DFT results

Formula & Symmetry & System & Method & Remark & Result \\
\hline
Zn$_7$SSe$_6$ & Imm2 & uniaxial [100] strain of +1.2% & PET-OMAD-S (machine-learned potential) & - & strain-induced change in total energy 0.769 meV atom⁻¹; stress along the uniaxial loading direction (positive for tension) 0.941 GPa \\
In$_2$Ca$_2$O$_5$ & C2/c & - & PBE & doubtful: it includes the strain energy of another functional's geometry & enthalpy of formation -2.04 eV atom⁻¹ \\